Computed values

Task: estimate the DFT (r2SCAN) result for NiMgGe (I4/mmm).
Answer: mean net atomic charge of Mg from Bader analysis 1.60 e, mean net atomic charge of Ni from Bader analysis -0.54 e and mean net atomic charge of Ge from Bader analysis -1.06 e

Task: estimate the DFT (r2SCAN) result for LT-magnesium nickel hydride.
Answer: mean net atomic charge of Mg from Bader analysis 1.65 e, mean net atomic charge of Ni from Bader analysis -0.67 e and mean net atomic charge of H from Bader analysis -0.66 e